compound  symmetry  functional  largest longitudinal component of the piezoelectric stress tensor in any direction [C m⁻²]  effective d33 along the optimum direction [pC/N]  highest shear-mode piezoelectric charge coefficient [pC/N]  magnitude of the hydrostatic piezoelectric coefficient dh [pC/N]  maximum g33 over all directions [mV m/N]  largest squared thickness coupling factor [%]
SrVTeO6  P312, #149  r²SCAN and HSE06  0.18  2.4  5.5  0.0  18.8  0.1